Simulation summary

Calculations on LuZnPO (R-3m) (-2.4% uniaxial strain along [0001]) with GGA-PBEsol yield a volume per atom of 15 Å³/atom.